Relaxed structures from a DFT study of the reaction Si2H6* → SiH3SiH2* + H* on Si-terminated tetragonal WSi2(112) precovered with 4.0 N(CH3)2 per nm²

They can include metastable forms and reference structures, such as a clean host or a free molecule. Learned potentials proposed many of the starting structures, and made any amorphous part.

A slab (C10H30N5Si60W24), relaxed in rev-vdW-DF2 with the first 48 atoms held:
129
Lattice="12.8777 0 0 -3.2607 9.6582 0 0 0 27.5" pbc="T T F"
Si 3.079 3.092 6
Si 9.518 3.092 6
Si -0.154 6.311 6
Si 6.285 6.311 6
Si 3.051 9.531 6
Si 9.49 9.531 6
Si 5.51 2.3 6.67
Si 11.949 2.3 6.67
Si 2.276 5.519 6.67
Si 8.715 5.519 6.67
Si -0.957 8.739 6.67
Si 5.482 8.739 6.67
W 1.479 1.485 7.322
W 7.918 1.485 7.322
W 4.685 4.705 7.322
W 11.124 4.705 7.322
W 1.451 7.924 7.322
W 7.89 7.924 7.322
Si 3.887 0.671 7.973
Si 10.326 0.671 7.973
Si 0.654 3.89 7.973
Si 7.093 3.89 7.973
Si 3.86 7.109 7.973
Si 10.299 7.109 7.973
Si 3.085 3.098 8.643
Si 9.524 3.098 8.643
Si -0.148 6.317 8.643
Si 6.29 6.317 8.643
Si 3.057 9.537 8.643
Si 9.496 9.537 8.643
W 5.493 2.283 9.294
W 11.932 2.283 9.294
W 2.26 5.503 9.294
W 8.699 5.503 9.294
W -0.973 8.722 9.294
W 5.465 8.722 9.294
Si 1.462 1.468 9.946
Si 7.901 1.468 9.946
Si 4.668 4.688 9.946
Si 11.107 4.688 9.946
Si 1.435 7.907 9.946
Si 7.874 7.907 9.946
Si 3.893 0.676 10.616
Si 10.332 0.676 10.616
Si 0.66 3.896 10.616
Si 7.099 3.896 10.616
Si 3.866 7.115 10.616
Si 10.304 7.115 10.616
W 3.083 3.096 11.262
W 9.513 3.098 11.253
W -0.151 6.32 11.268
W 6.293 6.308 11.267
W 3.055 9.542 11.258
W 9.493 9.535 11.251
Si 5.508 2.305 11.868
Si 11.952 2.305 11.878
Si 2.279 5.513 11.89
Si 8.72 5.518 11.884
Si -0.959 8.737 11.881
Si 5.491 8.731 11.888
Si 7.901 1.478 12.737
Si 1.444 1.461 12.789
Si 4.647 4.701 12.779
Si 11.078 4.675 12.804
Si 1.421 7.912 12.767
Si 7.856 7.905 12.796
W 10.352 0.7 13.143
W 0.659 3.906 13.146
W 3.875 7.132 13.135
W 3.913 0.695 13.165
W 7.12 3.915 13.174
W 10.32 7.137 13.162
Si 3.013 9.503 13.844
Si 2.988 3.105 13.878
Si 9.473 3.064 13.863
Si -0.224 6.282 13.872
Si 6.223 6.317 13.883
Si 9.417 9.513 13.85
Si 5.438 2.438 14.322
Si 11.932 2.434 14.512
Si 8.696 5.674 14.517
Si 2.13 5.819 14.512
Si -1.041 8.948 14.513
Si 5.372 9.011 14.505
N 11.941 2.367 16.246
H 4.213 5.042 16.168
N 8.748 5.454 16.25
H 4.091 0.306 16.336
N 2.248 5.794 16.257
H 10.78 6.005 16.335
H 7.344 8.247 16.332
N 5.352 8.94 16.257
N -1.066 9.059 16.252
H 10.185 1.209 16.419
H 0.794 3.552 16.381
H 6.779 4.729 16.465
H 9.902 8.198 16.5
H 6.678 0.047 16.59
H 0.36 6.652 16.632
C 3.401 5.189 16.899
C 10.048 5.418 16.908
C 6.408 8.182 16.909
C 3.231 0.104 16.989
C 10.971 1.648 17.049
C 0.113 2.985 17.032
H 8.038 3.594 17.015
H 10.429 4.382 16.977
C 7.756 4.668 16.964
H 6.149 7.107 17.005
C 4.116 8.972 17.021
H 3.605 7.99 17.052
C -2.202 8.713 17.086
C 1.24 6.279 17.179
H 3.152 4.2 17.34
H 2.863 1.072 17.385
H -2.65 9.621 17.534
H 11.453 0.833 17.621
H 0.704 2.226 17.583
H 3.79 5.832 17.711
H 10.49 2.325 17.783
H -0.318 3.674 17.784
H 1.634 7.115 17.789
H 0.313 9.157 17.85
H 0.907 5.489 17.879
H 9.977 5.832 17.93
H -1.895 8.05 17.917
H 6.598 8.578 17.924
H 7.649 5.042 17.999
H 4.33 9.287 18.058
